DFT results

1. F5 Hg1 Rb2 (P4/mmm), same cell size and shape as Cs2HgF5: HSE06 D(E) averaged from about 0.2 eV below to about 0.2 eV above EF 0.595 states/eV per atom
2. Nb2W4Mo3 (P-3m1): r2SCAN D(E) averaged from about 0.2 eV below to about 0.2 eV above EF 0.441 states/eV per atom